## tausonite (strontium titanate), calcium substituting for strontium (Ca_Sr)
DFT-r2SCAN results
Bader charge of the Ca atom (defect charge +2): 1.63 e
Bader charge of the Ca atom (defect charge 0): 1.64 e